Computed values

compound, space group, system, functional, remark, result
Ni3B4, Immm, "(150) surface, spin polarisation off", PBEsol, -, workfunction 5.2 eV
MgBe3Te4, Pmc21, -, HSE06, -, theoretical band gap Eg 2.9 eV
Mo7AlSi15PO48, P1, -, r2SCAN+U, -, D_calc 3.78 g/cm³
Al2Li2Te3Se, C2, -, HSE06+D3, -, net spin moment 0.0 μB per atom
defect chalcopyrite cadmium aluminum sulfide, I-4, -, r2SCAN+rVV10, -, net spin moment 0.0 μB per atom
VAgO4, P-1, -, r2SCAN+U, -, bulk modulus B 106 GPa
Mg3In2Si3O12, Ia-3d, -, "r2SCAN (on a learned potential's structures, which DFT didn't relax again where its forces were small, with any size correction from that potential's own relaxations)", here with no correction for the supercell's size, diffusion barrier of interstitial copper along the most favourable path 0.3 eV
K10H(CH3)(CN2)4, P-1, -, r2SCAN+rVV10, -, formation enthalpy -0.5 eV atom⁻¹
SnIr2O6, Pmma, -, r²SCAN, -, D_calc 9.96 g/cm³; formation energy with respect to competing phases 30 meV/atom; E_coh 5.06 eV atom⁻¹; density of states at the Fermi level 0.32 per eV per atom
Fe2Ge, Pbcm, -, r²SCAN, -, net spin moment 1.7 μB per atom
Ga2In2Ti7B8, P-6m2, -, r²SCAN, -, shear modulus G 109 GPa; modulus of elasticity 267 GPa
Co5CuSe8, F-43m, (311) surface, r²SCAN, -, E_surf 0.8 J/m²
LuAlO3, P63/mmc, -, r²SCAN, -, formation enthalpy -3.5 eV atom⁻¹
Cu6Ge, R-3m, (01-12) surface, r²SCAN, -, E_surf 1.5 J/m²
Zn2Ge3O8, P4332, -, HSE06, -, theoretical lowest direct bandgap 4.63 eV; theoretical electronic band gap Eg with SOC included 4.58 eV
BaAc2O4, R-3m, -, r²SCAN, -, formation enthalpy -3.4 eV atom⁻¹
AcPb2Br2F5, C2/m, -, r²SCAN, -, shear modulus G 19 GPa; modulus of elasticity 49 GPa
KHTe2O6F2, P1, -, r2SCAN+rVV10, -, net spin moment 0.0 μB per atom
Hg12Mg17, I-43m, -, r²SCAN, -, average volume per atom 21 Å^3/atom
ZrNb2C2, Fddd, -, r²SCAN, -, net spin moment 0.0 μB per atom
PdNi5Nb2, P21/m, "(001) surface, spin polarisation off", r²SCAN, -, workfunction 4.9 eV
Pd16Sc6Ge7, Fm-3m, -, r²SCAN, -, D_calc 8.74 g/cm³; formation energy with respect to competing phases 39 meV/atom; E_coh 4.81 eV atom⁻¹; density of states at the Fermi level 0.45 per eV per atom
Al4FeLiO8, F-43m, -, r2SCAN+U, -, formation enthalpy -3.0 eV atom⁻¹
Ru6Nb7B8, P6/m, -, r²SCAN, -, formation enthalpy -0.7 eV atom⁻¹
Al3Zr12N4, Pmm2, -, r²SCAN, -, average volume per atom 18 Å^3/atom
RbSiF5, R3m, -, r2SCAN+rVV10, -, average volume per atom 18 Å^3/atom
Ag2Cu2TeO6, C2/m, -, r²SCAN, -, D_calc 6.24 g/cm³; formation energy with respect to competing phases 11 meV/atom; E_coh 3.70 eV atom⁻¹
AlLiCs2As2, Cmce, -, HSE06, -, theoretical band gap Eg 1.9 eV
Au3Ba10I17, P21/m, compare: mixture, RPBE, -, volume V from the Hammer–Hansen–Nørskov functional (RPBE) 45.62 Å^3/atom; RPBE formation energy -1.605 eV atom⁻¹
Bi15YO24, Pm, (011) surface, r2SCAN+rVV10, from the mean of two faces 0.5 eV apart; a learned potential puts a cut that couldn't be used 0.16 J/m² lower; the crystal distorts in a learned potential, electron affinity χ from a semilocal functional 4.09 eV; ionisation energy I at the semilocal level 5.93 eV
Rh2BeO4, Fd-3m, -, r²SCAN, -, formation enthalpy -1.4 eV atom⁻¹
Bi7As9O24, P1, -, r²SCAN, -, net spin moment 0.0 μB per atom